Simulation summary

[RPBE on r2SCAN geometries] hexagonal molybdenum phosphide MoP (space group No. 187), vacancy-mediated Ir diffusion, occupying the P lattice site, associated with a missing P atom (remark: the same calculation in r2SCAN missed its lab check; an upper bound): Ea for diffusion at constant cv = 1.31 eV
[PBEsol on r2SCAN geometries] Ni3Si (space group Pm-3m), Co migration by the vacancy mechanism, on Ni's site, paired with a vacancy of Ni (remark: the same calculation in r2SCAN missed its lab check; an upper bound): Ea for diffusion at constant cv = 1.23 eV
[PBEsol on r2SCAN geometries] cubic Ir-Al compound IrAl (space group No. 221), vacancy-mediated Ge diffusion, occupying the Ir lattice site, associated with a missing Ir atom (remark: the same calculation in r2SCAN missed its lab check; an upper bound): Ea for diffusion at constant cv = 4.40 eV
[PBEsol on r2SCAN geometries] tetragonal niobium nitride Nb₄N₃ (space group No. 139), vacancy-mediated Li diffusion, occupying the Nb lattice site, associated with a missing Nb atom (remark: the same calculation in r2SCAN missed its lab check): Ea for diffusion at constant cv = 3.46 eV
[optB86b-vdW on r2SCAN geometries] IrSi (space group Pnma), Y migration by the vacancy mechanism, on Ir's site, paired with a vacancy of Ir, axes b < a < c (remark: the same calculation in r2SCAN missed its lab check; the whole cell distorts, so it may depend on the cell's size; an upper bound): Ea for diffusion at constant cv = 1.70 eV
[optB86b-vdW on r2SCAN geometries] cubic niobium carbide NbC (space group No. 225), vacancy-mediated Zr diffusion, occupying the Nb lattice site, associated with a missing Nb atom (remark: the same calculation in r2SCAN missed its lab check): Ea for diffusion at constant cv = 5.16 eV
[r²SCAN] cubic zirconium nitride ZrN (space group No. 225), vacancy-mediated In diffusion, occupying the N lattice site, associated with a missing N atom (remark: this method missed its lab check): Ea for diffusion at constant cv = 2.96 eV
[PBEsol on r2SCAN geometries] hexagonal tantalum nitride TaN (space group No. 187), vacancy-mediated Fe diffusion, occupying the N lattice site, associated with a missing N atom (remark: the same calculation in r2SCAN missed its lab check; may not be converged with the cell's size; a lower path may be missing): Ea for diffusion at constant cv = 1.41 eV
[RPBE on r2SCAN geometries] cubic Ru-Ti compound RuTi (space group No. 221), vacancy-mediated Ni diffusion, occupying the Ru lattice site, associated with a missing Ru atom (remark: the same calculation in r2SCAN missed its lab check; an upper bound): Ea for diffusion at constant cv = 3.65 eV
[optB86b-vdW on r2SCAN geometries] hexagonal tantalum boride TaB₂ (space group No. 191), vacancy-mediated Sb diffusion, occupying the Ta lattice site, associated with a missing Ta atom (remark: the same calculation in r2SCAN missed its lab check): Ea for diffusion at constant cv = 5.04 eV
[RPBE on r2SCAN geometries] NbSi2 (space group P6222), W migration by the vacancy mechanism, on Nb's site, paired with a vacancy of Nb (remark: the same calculation in r2SCAN missed its lab check): Ea for diffusion at constant cv = 4.94 eV
[optB86b-vdW on r2SCAN geometries] NbAl3 (space group I4/mmm), Pd migration by the vacancy mechanism, on Al's site, paired with a vacancy of Al (remark: the same calculation in r2SCAN missed its lab check): Ea for diffusion at constant cv = 2.10 eV